compound  symmetry  case  method  remark  result
monoclinic CdMgTe₂  Cm, monoclinic  Sb substituting for Cd (site 1 of 2), 1 in 12  r2SCAN+rVV10  -  net spin moment of the cell 1 μB; largest spin moment on one atom 0.419 μB
tetragonal SiS₂  I4̄2d, tetragonal  Rh substituting for Si, 1 in 8  TPSS  -  net spin moment of the cell 1 μB; largest spin moment on one atom 0.465 μB
Mn3WO6  R-3  Ta substituting for W (site 1 of 2), 1 in 4  LDA+U  not the ground state  net spin moment of the cell 59 μB; largest spin moment on one atom 4.433 μB
orthorhombic Pb₆S₅Se  Pmmm, orthorhombic  Sb substituting for S (site 3 of 3), 1 in 10  hybrid DFT (HSE06)  doubtful: a missing or small moment may come from starting with too little spin, or none  net spin moment of the cell 0.000 μB; largest spin moment on one atom 0.000 μB
Fr4AuCl3  Cmmm  neutral Au interstitial, 32-atom cell  TASK  -  net spin moment of the cell 1 μB; largest spin moment on one atom 0.156 μB
tetragonal SiO₂  I4̄2d, tetragonal  Li substituting for Si, 6.25% Li  optPBE-vdW  -  net spin moment of the cell 2.999 μB; largest spin moment on one atom 0.512 μB
monoclinic Cd₂BaCs₂Se₄  C2/m, monoclinic  Sb substituting for Se (3-fold site), 1 in 12  DFT (PBEsol)  -  net spin moment of the cell 1 μB; largest spin moment on one atom 0.312 μB
X1-Lu₂SiO₅  -  W substituting for Lu (site 2 of 2), 1 in 8  DFT (PBEsol)  -  net spin moment of the cell 3 μB
h-WO₃  P6/mmm, hexagonal  Pt substituting for W, 16.7% Pt  DFT (PBEsol)  -  net spin moment of the cell 2 μB; largest spin moment on one atom 0.493 μB
cubic NbAlPb₂O₆  Fm3̄m, cubic  Bi substituting for Pb, 1 in 8  DFT (r2SCAN)  -  net spin moment of the cell 1 μB; largest spin moment on one atom 0.435 μB
Ba2TlNbO6  C2/m  P substituting for O (4-fold site), 1 in 24  r2SCAN+D3(BJ)  -  net spin moment of the cell 1 μB; largest spin moment on one atom 0.474 μB
rhombohedral Al₃InZn₂O₈  R3̄m, rhombohedral  Cd substituting for In, 1 in 4  DFT-LDA  -  net spin moment of the cell 1 μB; largest spin moment on one atom 0.123 μB